DFT results

PBEsol on rescaled r²SCAN geometries gives an extra N atom in amorphous W2C (in one cell, at the highest saddle of the easiest endless path, with nearby atoms W 2.04, W 2.05, W 2.07, W 2.32, W 2.37, W 2.56 Å away, without zero-point energy) (remark: not checked against measurements; for H in metallic glasses such barriers are mostly above the measured ones; a learned potential made the glass) an overall activation barrier per atom for permeation from N₂ in the gas phase of 1.33 eV.